Compound; Theory; Spin moment per Nb atom [Bohr magnetons]; Spin moment per Fe atom [Bohr magnetons]
hexagonal Laves phase Fe2Nb; PBEsol; 0.10; 0.89